Calculated properties

Compound	Symmetry	Case	Functional	Remark	Result
Pd2F5	P-1	-	r²SCAN	-	DOS within ~0.4 eV of E_F 0.455 states/eV per atom
CaPt7Bi2P2	I4/mmm	-	HSEsol	-	DOS within ~0.4 eV of E_F 0.289 states/eV per atom
Pb2CoWO6	C2/m	Ga atom occupying a Co lattice site, sublattice concentration 1/4	GGA-PBEsol	not the ground state	DOS within ~0.4 eV of E_F 0.242 states/eV per atom; spin polarization near the Fermi level -95.74 %; net spin magnetization integrated over the cell 8 μB; largest atomic spin magnetic moment 2.439 μB
CuMn2Se4	I41/amd	Pt substituting for Mn, 1 in 8	r²SCAN	-	DOS within ~0.4 eV of E_F 0.370 states/eV per atom; spin polarization near the Fermi level 87.17 %; net spin magnetization integrated over the cell 25.01 μB; largest atomic spin magnetic moment 3.918 μB
Ir3InAl2	P4/mmm	neutral N interstitial, 24-atom cell	DFT-LDA	-	DOS within ~0.4 eV of E_F 0.285 states/eV per atom
ZrMnGe	Pnma	-	r²SCAN	-	DOS within ~0.4 eV of E_F 0.535 states/eV per atom; spin polarization near the Fermi level -39.40 %; largest atomic spin magnetic moment 3.214 μB
Rh3CuGa4	C2/m	Mn atom occupying a Rh lattice site (12-fold site), sublattice concentration 1/12	r2SCAN+rVV10	-	DOS within ~0.4 eV of E_F 0.335 states/eV per atom; spin polarization near the Fermi level 1.61 %; net spin magnetization integrated over the cell 3.634 μB; largest atomic spin magnetic moment 3.735 μB
Mg2Zn3Al	R-3m	-	mTASK	-	DOS within ~0.4 eV of E_F 0.277 states/eV per atom
SrLaRh5As2	P4/mmm	Zr atom occupying a La lattice site, sublattice concentration 1/4	vdW-DF-cx	-	DOS within ~0.4 eV of E_F 0.502 states/eV per atom
ScCu5	P6/mmm	-	LDA (VWN)	-	DOS within ~0.4 eV of E_F 0.597 states/eV per atom
B20 PtAl	-	Nb atom occupying a Pt lattice site, sublattice concentration 1/16	AM05	-	DOS within ~0.4 eV of E_F 0.328 states/eV per atom
La4Ni3Pb4	R3	Sr atom occupying a La lattice site (7-fold site), sublattice concentration 1/12	HISS	-	DOS within ~0.4 eV of E_F 0.461 states/eV per atom